Compound	Case	Method	Remark	Relative stacking energy (AbC AcB set to zero) [meV per unit cell]	Vertical separation between the closest atomic planes of neighboring layers [angstrom]
ZrS2 under SnSSe (S-Sn-Se from the bottom), AbC BaC-stacked bilayer	sites lettered from the bottom, anions in capitals, strained to a common lattice	optB86b-vdW	not checked against measurements; sensitive to the choice of valence shells	10.33	2.999